Ba2Pd4As3Sb [P-4m2] by PBEsol → near-Fermi-level density of states (DOS, window half-width ≈ 0.2 eV) 0.573 states/eV per atom